Simulation summary

[LDA] Pb2Ni3S2 (R-3m, no. 166): calculated energy gap between occupied and unoccupied states = 0.000 eV
[PBEsol] In2GaAl2As5 (Cm), neutral Ga-on-Al antisite (site 2 of 2), 30-atom cell: calculated energy gap between occupied and unoccupied states = 0.103 eV